First-principles data

## Si(111) with hydrogen termination, reaction SiHCl(g) + H* → SiH2Cl* (insertion in a surface bond) at a surface Si atom, lateral cell size 1.15 nm²
transition-state theory on HSE06-D3(BJ)//r2SCAN+rVV10 with a CCSD(T) cluster correction results
remark: not checked against measurements
lg(r/s⁻¹) per vacant site for reaction from the gas phase at 400 °C and 1 Torr: 4.6
lg(r/s⁻¹) per vacant site for reaction from the gas phase at 600 °C and 1 Torr: 4.0
lg(r/s⁻¹) per vacant site for reaction from the gas phase at 800 °C and 1 Torr: 3.6
lg(r/s⁻¹) per vacant site for reaction from the gas phase at 1000 °C and 1 Torr: 3.4